Calculated properties

amorphous phase of InGaZnO4 (3 K/ps quench), Ga atom (bonded to 6 O; 3.77 Å from the defect) at interstitial H (charge -1; as H on metal; nearest metals In at 1.8 Å, Zn at 2.5 Å, Ga at 2.9 Å, In at 3.1 Å and Ga at 3.1 Å) by HSE06 on r2SCAN geometries (remark: such values missed their lab check; a learned potential made the glass; usually not the lowest form at this charge; includes a lasting rearrangement of the glass) -> quadrupole coupling C_Q of ⁷¹Ga 10.8 MHz
amorphous InZnO_x (In/Zn = 5/1), In atom (bonded to 6 O at 2.08 to 2.40 Å), pristine structure from quench run 3 by r2SCAN with semicore states (remark: such values missed their lab check, which had only other elements; a learned potential made the glass) -> quadrupole coupling C_Q of ¹¹⁵In -283 MHz
uncovered Ge(100)-p(2×2) with buckled surface dimers, reaction TiCl3* → TiCl2* + Cl* (further dissociation; following TiCl4 → TiCl3* + Cl*; the grafted Ti is bonded to two Ge of the surface), periodic surface cell, 1.28 nm² by RPBE//r2SCAN+rVV10 (remark: not checked against measurements; a state may be no true minimum) -> reaction energy 1.19 eV
amorphous HfO2 bearing 6.7 OH groups per square nanometer, Al atom (in C6H19AlN3; bonded to 3 N, and to O of the surface) of reacted Al(NMe2)3 (turned into C6H19AlN3 (with H from the slab, on Hf and O)), areal coverage of 0.84 per square nanometer by PBEsol ΔSCF on r2SCAN+rVV10 geometries (remark: not checked against measurements; one small patch, and a learned potential made the glass; other products may be lower) -> core-level Al 2p3/2 binding-energy shift (relative to Al bonded to 3 N in gaseous Al(NMe2)3) -0.05 eV
the reaction CCH2CHCC* → CCHCHCC* + H* on Ir(100) by harmonic transition-state theory on optB88-vdW//rev-vdW-DF2 (remark: the same calculation in rev-vdW-DF2 missed its lab check on barriers) -> log10 of the forward rate constant in s⁻¹ (200 °C) 4.8, log10 of the forward rate constant in s⁻¹ (300 °C) 6.2, log10 of the forward rate constant in s⁻¹ (400 °C) 7.3, log10 of the backward rate constant in s⁻¹ (300 °C, per site at unit coverages) 4.3
initially clean Al(110) surface with O at a coverage of 2.2 × 10¹⁴ cm⁻², recoil ejection of AlO from the surface, whole-group outward normal kick of AlO (shared ligands counted), surface bonds 6 Al-Al + 1 Al-O + 2 O-Al, Al depth 1.29 Å below the highest atom, 0.90 nm² cell at 0 K by PBEsol on r2SCAN geometries (remark: the same calculation in r2SCAN missed its lab check on differences between elements' cohesive energies) -> frozen-atom removal energy (to take neutral AlO far away with every atom frozen) 7.36 eV
α-aluminium oxide (R-3c), O-site N complexed with an O vacancy, total magnetic moment 0 μB for q = +1 and 1 μB for q = 0 by HSE06 + one-dimensional multiphonon theory (remark: from an extrapolated curve; other routes probably dominate; such values missed their lab check badly, and real capture can be far faster) -> direct multiphonon capture cross-section at 300 K (electron capture at charge +1) 4.7e-21 cm², direct multiphonon capture cross-section at 150 K (electron capture at charge +1) 2.1e-21 cm², direct multiphonon capture cross-section at 450 K (electron capture at charge +1) 2.5e-20 cm², direct multiphonon capture coefficient at 300 K (electron capture at charge +1) 8.9e-14 cm³/s, activation energy of the capture cross-section near 300 K (electron capture at charge +1) 0.08 eV
zinc(II) oxide (ZnO), Zn-site Pd, charge +1, spin 3/2, about C3v symmetry, nucleus: O with 3 Zn at 2.01 Å and 1 Pd at 2.06 Å, 2.06 Å from the atom with the most spin by HSE06 hybrid DFT -> net p spin on the atom (in its PAW sphere) 0.239 electrons
low quartz (silicon dioxide), Si-site Ge complexed with Si-site Zr, charge -1, spin 1/2, about C1 symmetry, nucleus: Si with 4 O at 1.59 to 1.64 Å, 3.08 Å from the atom with the most spin by r2SCAN on HSE06 geometries (remark: a lower, rearranged state exists) -> net spin on the atom (in its Voronoi cell) 0.009 electrons
initially bare Au(100), after adsorbing 0.7 F per nm², removal of one surface atom as AuF(g), 1.34 nm² cell by r2SCAN+rVV10 (remark: not checked against measurements; an upper bound) -> removal energy (at the easiest site found, with any ligands taken from the surface) 4.18 eV
Si(100)(2×1)-Cl, one Cl atop each dimer atom, etch step (*Si)2SiCl2 + Br(g) → (*Si)SiBrCl2 + *Si• (Br• breaking the Si-Si back bond; once the site has reacted with 1 Cl2), 1.18 nm^2 surface supercell by transition-state theory on r2SCAN+rVV10 (remark: this method missed its lab check on barriers; includes the strain of a crowded layer; semilocal DFT tends to lower or remove radicals' barriers; the path was followed in a higher electronic state) -> log10 of the rate constant of crossing the barrier in s⁻¹ (from the adsorbed state, 25 °C) 10.7, log10 of the rate constant of crossing the barrier in s⁻¹ (from the adsorbed state, 250 °C) 11.3, log10 of the rate constant of crossing the barrier in s⁻¹ (from the adsorbed state, 600 °C) 11.6
ditantalum nitride (Ta2N) (P-3m1), free-standing [10-10] NW (diameter 0.44 nm), 6-atom Ta4N2 repeat unit by PBEsol + non-self-consistent spin-orbit coupling on rescaled r2SCAN geometries (remark: functionals differ widely on its moments) -> density of states at the Fermi level 1.13 states/(eV atom)
reaction Ni(acac)2* → Ni(acac)* + acac* on Ni/Si-terminated NiSi(111) precovered with 7.8 Ni per nm², 1.54 nm² cell, acac: acetylacetonate by rev-vdW-DF2 (remark: this method missed its lab check on clean surfaces' barriers; the surface itself rearranges; DFT didn't follow the whole path) -> activation barrier from the adsorbed reactant 0.82 eV, energy of the transition state relative to the gas-phase reactant -2.06 eV
rhombohedral lanthanum aluminum oxide (R-3c), Al-site Bi, charge 0, atom: Bi with 6 O at 2.19 to 2.20 Å, part of the defect by HSE06 ΔSCF on r2SCAN geometries (remark: such values missed their lab check, which had only other elements; the frozen core may make Bi's shifts too large) -> core-level Bi 4f binding-energy shift (relative to Bi on Al's site at charge +2) -1.83 eV
clean InAs(001)-β2(2×4), reaction HCl(g) → Cl* + H* (dissociative adsorption) at the two atoms of one dimer (bare As and bare As), the dimer is a top one, 2.96 nm² cell by RPBE//r2SCAN+rVV10 (remark: r2SCAN+rVV10 missed its lab check on barriers) -> activation barrier (from the adsorbed state) 0.96 eV, transition-state energy (relative to the separated reactants) 0.99 eV, reverse barrier 0.29 eV
amorphous 1:3:6 indium-gallium-zinc oxide, Ga atom (neighbours O at 1.85, 1.85 and 1.88 Å; nearest metal Zn at 2.69 Å; 1.83 Å from the defect) with the most spin in its sphere at an O vacancy holding one H (charge 0; as H on metal; the missing O was bonded to 1 Ga and 3 Zn; nearest metals Zn at 1.6 Å, Ga at 1.8 Å, Zn at 2.2 Å, Zn at 2.7 Å and Zn at 3.5 Å) by r2SCAN meta-GGA (remark: a learned potential made the glass; this form is never the stable one in HSE06) -> net s spin on the atom (in its PAW sphere) 0.076 electrons, net p spin on the atom (in its PAW sphere) 0.094 electrons, net d spin on the atom (in its PAW sphere) 0.013 electrons
4H-silicon carbide, Si-site vanadium complexed with a C vacancy, 4H polytype, charge 0, spin 1/2, on the hexagonal site of C and the hexagonal site of Si, about Cs symmetry, nucleus: Si with 3 C at 1.86 to 1.90 Å, 2.79 Å from the atom with the most spin, mean of 2 alike by PBEsol on HSE06 geometries (remark: the isotropic part lacks core polarization) -> isotropic ²⁹Si hyperfine coupling a -23.1 MHz, axial ²⁹Si hyperfine coupling b (A∥ = a + 2b) -6.33 MHz
gallium(III) nitride (GaN), Ga-site Cd complexed with a Ga vacancy, total magnetization (μB): 2 for q = 0, 3 for q = -1, metastable minimum for q = 0 by r2SCAN meta-GGA (remark: the same atoms are lower as another defect; may be a broken-symmetry spin state; the spin is unsure; such barriers missed their lab check, and real ones can be far lower) -> Marcus capture barrier (electron capture at charge 0) 2.11 eV, Marcus capture barrier (hole capture at charge -1) 0.02 eV
divanadium nitride (V2N) (P-31m), vanadium-site Cr, chemical potentials bounded by the elemental phases or spontaneous vacancy formation, competing compounds not considered by RPBE on r2SCAN geometries (remark: not checked against measurements) -> solution energy (V-rich, Cr from bulk Cr) 0.92 eV, solution energy (N-rich, Cr from bulk Cr) -0.35 eV
In4 cluster on defective freestanding 1L-MoS2, with 1 of every 16 top-face S atoms missing, most stable isomer not lying flat on the surface by r2SCAN+rVV10 -> net Bader charge on the cluster 1.26 e
reaction Si2H6* → 2 SiH3* on Si-terminated IrSi(011) (axes b < a < c) precovered with 5.1 F per nm², cell cross-section 1.57 nm^2 by optB88-vdW//rev-vdW-DF2 (remark: the same calculation in rev-vdW-DF2 missed its lab check on clean surfaces' barriers; an adsorbed state may be short-lived; it may split as it lands; only an estimate, as no saddle converged; further bonds break past the saddle) -> activation barrier from the adsorbed reactant 0.74 eV
rhombohedral Bi2Te3 (R-3m), Co on Bi's site by r2SCAN+rVV10 with HSE06 band edges (remark: spin-orbit coupling matters here, and is left out; less sure for a partly filled d or f shell; this method missed its lab check) -> transition level above valence band (0/-1) 0.21 eV, transition level below conduction band (0/-1) 0.63 eV
amorphous 3:2:1 indium-gallium-zinc oxide, O atom (bonded to 1 In, 1 Ga and 1 Zn; 3.40 Å from the defect) at interstitial H (charge +1; as a hydroxyl; nearest metals In at 2.3 Å, In at 2.5 Å, In at 2.6 Å, Zn at 2.7 Å and In at 2.8 Å) by r2SCAN meta-GGA (remark: such values missed their lab check; a learned potential made the glass) -> quadrupole coupling C_Q of ¹⁷O 5.10 MHz, field-gradient asymmetry η 0.75
clean (001) surface of germanium with 2×1 periodicity, reaction AsH3(g) → AsH2* + H* (dissociative adsorption; AsH2 goes to the Ge atom and H to the P atom) at the two atoms of one dimer (bare Ge and bare P), periodic surface cell, 2.56 nm² by HSE06-D3(BJ)//r2SCAN+rVV10 (remark: r2SCAN+rVV10 missed its lab check on barriers; its electronic state is in doubt; the adsorbed state is at another site) -> activation barrier (from the adsorbed state) 0.97 eV
cleavage of one I atom from adsorbed SiBrI2 to form SiBrI* and I* on the Sc/Si termination of ScSi(010) (axes chosen so that c < a < b) by r2SCAN+rVV10//rev-vdW-DF2 (remark: not checked against measurements) -> reaction energy (each species adsorbed separately) -1.20 eV
amorphous In-Ga-Zn oxide (In:Ga:Zn = 4:1:1), O atom (bonded to 4 In; 3.50 Å from the defect) at interstitial H (charge -1; as H on metal; nearest metals Ga at 1.6 Å, In at 2.0 Å, In at 3.1 Å, In at 3.3 Å and In at 3.4 Å) by LAK on r2SCAN geometries (remark: such values missed their lab check; a learned potential made the glass; usually not the lowest form at this charge; includes a lasting rearrangement of the glass; the sign means little, as η is near 1) -> quadrupole coupling C_Q of ¹⁷O -2.00 MHz
amorphous Nb2O5, reaction Nb-O + H2S → Nb-SH + H-O of one molecule with one Nb-O bond, at one 3.39 Å bond picked for a low transition state, with the attacked Nb bonded to 5 O, and the leaving O to 2 Nb at angles of 113° and 134° to the bond by transition-state theory on r2SCAN+rVV10 (remark: not checked against measurements; a learned potential made the glass; other bonds change too; may be several orders of magnitude too high; the search is unsure in glasses with a metal; rough, as the saddle's unstable mode wasn't resolved; the attacked bond doesn't fully break; a higher saddle may lie on the way; no tunnelling or back reaction) -> log10 of the rate constant in s⁻¹ (once the molecule is beside the bond, 25 °C) 9.8
HfSiO4 (I41/amd), P on Si's site next to Y on Hf's site, charge +1, spin 1/2, about Cs symmetry, nucleus: Si with 4 O at 1.59 to 1.69 Å, 1.69 Å from the atom with the most spin by PBEsol on HSE06 geometries (remark: the isotropic part lacks core polarization) -> isotropic ²⁹Si hyperfine coupling a 15.6 MHz, axial ²⁹Si hyperfine coupling b (A∥ = a + 2b) 0.34 MHz
amorphous 3:1:1 indium-gallium-zinc oxide, In atom (bonded to 5 O; 2.57 Å from the defect) at interstitial H (charge -1; as a hydroxyl; nearest metals Ga at 2.5 Å, In at 2.6 Å, In at 2.7 Å, Zn at 2.8 Å and In at 2.8 Å) by HSE06 on r2SCAN geometries (remark: such values missed their lab check, which had only other elements; a learned potential made the glass; it may ionize in a larger cell; metals trap two of the electrons, and in HSE06 such forms are almost never as stable as charge +1) -> quadrupole coupling C_Q of ¹¹⁵In 284 MHz
bare Mo(110) surface, one impact of a neutral 25 eV Xe atom, normal incidence, impact parameters 0.87 Å to top-layer Mo and 0.84 Å to Mo at depth 2.1 Å, slab at 0 K, depth measured from the topmost host atom, positive inward by r2SCAN molecular dynamics (remark: one trajectory, not a mean) -> distance from the projectile to its nearest atom (at 60.9 fs) 2.07 Å, distance from the projectile to its nearest atom (at 104.4 fs) 2.50 Å, distance from the projectile to its nearest atom (at 187.6 fs) 3.06 Å, distance from the projectile to its nearest atom (at 271.6 fs) 3.30 Å, distance from the projectile to its nearest atom (at 349.6 fs) 3.98 Å, distance from the projectile to its nearest atom (at 421.6 fs) 4.98 Å
dangling bond on a Ga atom back-bonded to two As and one O, near the interface between Al2O3 and In0.5Ga0.5As(001) terminated by cations, 0.5 Å into the In0.5Ga0.5As from interface 2, the lower cation-terminated (001) face of In0.5Ga0.5As against Al2O3, total charge 0, reaction: Ga• + HCl → Ga-Cl + H by HISS (remark: one path at one site in one model; the dangling bond's spin starts on another atom; not checked against measurements) -> reaction energy from separated reactants to separated products 0.48 eV
reaction of SiI(OCH3)3 with HI to form SiI2(OCH3)2 and CH3OH in the gas phase by PW6B95-D3(BJ)//ωB97X-D3(BJ) -> reaction enthalpy at 298 K 37.7 kJ/mol